DFT results

| Compound | Space group | Functional | Local magnetic moment on Ce [Bohr magnetons] |
|---|---|---|---|
| Ce2HfSe5 | Pnma | r2SCAN meta-GGA | 1.00 |